Computed values

chromium aluminum carbide MAX phase; GGA-PBE; Cr spin moment 0.58 μB; C spin moment 0.02 μB
spinel zinc thiochromite; LAK; Cr spin moment 2.81 μB